Simulation summary

Ge2CO2 (space group I-4m2, #119), Cl_O, -0.5% biaxial strain in the (001) plane (indexed on the ordered cell), 1 in 10
functional: SevenNet-l3i5+D3(BJ) (machine-learned potential)
substitution energy: 1.66 eV

MgZnO2 (space group P3m1, #156), Sb_Mg (site 1 of 2), 1 in every 8 substituted
functional: PBE+D3
remark: doubtful: it includes the strain energy of another functional's geometry
substitution energy: 5.44 eV

CuSnO2 (space group P4mm), Li substituting for Cu, 1 in 8
functional: optB88-vdW
remark: doubtful: it includes the strain energy of another functional's geometry
substitution energy: -2.09 eV

6H-ZnS (space group P6_3mc, #186), Cu_Zn (site 2 of 3), 1 in every 18 substituted
functional: PET-OMat-S (machine-learned potential)
substitution energy: 1.53 eV

MoWSe4 (space group P-6m2, #187), S_Se (next to 3 W), 1 in every 16 substituted
functional: PBE+D3(BJ)
substitution energy: -0.59 eV

TiCoAgAl (space group P4mm, #99), Hf_Ti, biaxial ε_∥ = -3.6% on (001), doping level 1/8
functional: GGA-PBEsol
substitution energy: 0.17 eV

B2 ScAl, Ta_Sc, 1 in every 16 substituted
functional: DFT-LDA
remark: doubtful: it includes the strain energy of another functional's geometry
substitution energy: 1.54 eV

HfMoCN (space group P3m1), Na substituting for Hf, 1 in 9
functional: r²SCAN
substitution energy: 2.60 eV

WC-type TaN, Sb_Ta, 1 in every 18 substituted
functional: GGA-PBEsol
remark: doubtful
substitution energy: 5.52 eV

AgCuAl3 (space group P3m1, #156), Pb_Ag, 1 in every 6 substituted
functional: r²SCAN
remark: doubtful
substitution energy: 1.40 eV

K6Si2O7 (space group P21/c), Cl substituting for O (site 3 of 4), 1 in 14
functional: r²SCAN+D3(BJ)
remark: doubtful: it includes the strain energy of another functional's geometry
substitution energy: 4.07 eV

BAs, Ge_As in a sheet, 1 in every 16 substituted
functional: r²SCAN
remark: doubtful: it includes the strain energy of another functional's geometry
substitution energy: 1.26 eV

LaNi2SnSi (space group I4mm, #107), Ga_Si, 1 in every 5 substituted
functional: r²SCAN+rVV10
substitution energy: 0.38 eV

NiCo2S4 (space group I41/amd), Pt substituting for Ni, 1 in 4
functional: SevenNet-l3i5 (machine-learned potential)
substitution energy: 0.19 eV

fluorite-type CoSi2, Al_Co, 1 in every 8 substituted
functional: r²SCAN
substitution energy: 2.52 eV

MgRh2O4 (space group I4_1/amd, #141), Ru_Rh, 1 in every 8 substituted
functional: GGA-PBEsol
substitution energy: 0.44 eV